{"formula": "Cr1 Mn1 Rb1 Te3", "sg": "No. 156", "xc": "r²SCAN+rVV10", "remark": "the magnetic order is undecided", "net magnetic moment μ [μB/atom]": 1.3}
{"formula": "Bi1 Cd1 Rb1 Te3", "sg": "No. 63", "xc": "r²SCAN+rVV10", "net magnetic moment μ [μB/atom]": 0.0}
{"formula": "Cs1 F2 Mn1", "sg": "No. 63", "xc": "r²SCAN+U", "remark": "the magnetic order is undecided", "net magnetic moment μ [μB/atom]": 1.1}
{"formula": "AuBi2I", "sg": "P63/mmc", "xc": "r²SCAN", "net magnetic moment μ [μB/atom]": 0.0}
{"formula": "Ni4Ta2O9", "sg": "Pbcn", "xc": "r²SCAN+U", "remark": "the magnetic order is undecided", "net magnetic moment μ [μB/atom]": 0.0}
{"formula": "Li4SeO5", "sg": "C2/c", "xc": "r²SCAN", "net magnetic moment μ [μB/atom]": 0.0}
{"formula": "Hg1 Se4 Si1 Sr1", "sg": "No. 40", "xc": "r²SCAN+rVV10", "net magnetic moment μ [μB/atom]": 0.0}
{"formula": "H3 Ti2", "sg": "No. 115", "xc": "PBEsol", "net magnetic moment μ [μB/atom]": 0.0}
{"formula": "O8 Ti1 W3", "sg": "No. 1", "xc": "r²SCAN", "net magnetic moment μ [μB/atom]": 0.0}
{"formula": "Pt1 Sb1 Sr1", "sg": "No. 187", "xc": "r²SCAN", "net magnetic moment μ [μB/atom]": 0.0}
{"formula": "Hg1 Sr1 Te2", "sg": "No. 166", "xc": "r²SCAN+rVV10", "net magnetic moment μ [μB/atom]": 0.0}
{"formula": "B4 H3 Ni8", "sg": "No. 111", "xc": "r²SCAN", "net magnetic moment μ [μB/atom]": 0.0}
{"formula": "Be2 Nb5 Si1", "sg": "No. 140", "xc": "r²SCAN", "net magnetic moment μ [μB/atom]": 0.0}
{"formula": "Po2 S3", "sg": "No. 62", "xc": "r²SCAN", "net magnetic moment μ [μB/atom]": 0.0}
{"formula": "Cu2SO4", "sg": "Fddd", "xc": "r²SCAN+rVV10", "net magnetic moment μ [μB/atom]": 0.0}
{"formula": "VFe", "sg": "Pm-3m", "lab value": "saturation moment per atom 0.49 μB (CuZn type, 0 K, ordered state)", "xc": "r²SCAN", "net magnetic moment μ [μB/atom]": 0.4}
{"formula": "Bi1 I1 Ra2", "sg": "No. 166", "xc": "r²SCAN+rVV10", "net magnetic moment μ [μB/atom]": 0.0}
{"formula": "Co1 H5 Mn2 Na1 P1", "sg": "No. 107", "xc": "r²SCAN+rVV10", "net magnetic moment μ [μB/atom]": 0.0}
{"formula": "Br6 Cu1 Fe1 K2", "sg": "No. 14", "xc": "r²SCAN+rVV10", "net magnetic moment μ [μB/atom]": 0.0}
{"formula": "Sr3Mn2N4", "sg": "C2", "xc": "r²SCAN+rVV10", "net magnetic moment μ [μB/atom]": 0.0}
{"formula": "Rb2WCl6", "sg": "I4/mmm", "xc": "r²SCAN+rVV10", "net magnetic moment μ [μB/atom]": 0.0}
{"formula": "Cu1 P1 S4 Zn1", "sg": "No. 82", "xc": "PBE", "net magnetic moment μ [μB/atom]": 0.0}
{"formula": "Mn1 Mo1 Ni1 O6", "sg": "No. 149", "xc": "r²SCAN+U", "net magnetic moment μ [μB/atom]": 0.1}
{"formula": "F6 Sn2 Zn1", "sg": "No. 146", "xc": "HSE06+D3", "net magnetic moment μ [μB/atom]": 0.0}